DFT results

diamond cubic Si, C interstitial paired with In at a substitutional site, charge 0, spin 1/2, about Cs symmetry, nucleus: Si with 4 Si at 2.32 to 2.36 Å, 3.36 Å from the atom with the most spin, mean of 2 alike / DD-PBE0 on HSE06 geometries (remark: sensitive to the k-mesh; the isotropic part lacks core polarization) / ²⁹Si Fermi contact term: -44.8 MHz / A_dip(²⁹Si) (A∥ = A_iso + 2A_dip): -5.19 MHz